Computed values

Calculations on Rb2K2Sr3CaAs4 [No. 42] with DFT-PBEsol yield a calculated lowest direct bandgap of 0.986 eV.

Calculations on Ca2CdIBr5 [Cm] (-1.2% uniaxial strain along [010]) with r²SCANh+SOC yield a calculated lowest direct bandgap of 3.827 eV.

Calculations on RbZnP [P63/mmc] with DFT-HSE06 yield a calculated lowest direct bandgap of 1.450 eV.

Calculations on ScAlN2 [No. 141] (under 4 GPa) with DFT-HSE06 yield a calculated lowest direct bandgap of 2.193 eV.

With DFT-HSE06, we obtain for SiSn [No. 44] (under 2 GPa) a calculated lowest direct bandgap of 0.631 eV.

With WC, we obtain for Ag2CuVTe4 [No. 111] a calculated lowest direct bandgap of 0.644 eV.

With DFT-HSE06, we obtain for CaAgRhH6 [No. 216] (uniaxial strain ε = -0.75% along [001]) a calculated lowest direct bandgap of 4.642 eV.

Calculations on Pb3CdS2Se2 [No. 160] (+1.2% shear, axes [11-20] and [1-100]) with DFT-HSE06 yield a calculated lowest direct bandgap of 1.008 eV, an E_strained − E_unstrained of 0.213 meV atom⁻¹ and a shear stress σs of 0.216 GPa.